With vdW-DF2, we obtain for barium manganese arsenide (space group I4/mmm) an E_form of -0.67 eV/atom.
With SCAN, we obtain for Cs2HgSn3S8 (space group P212121) an E_form of -0.71 eV/atom.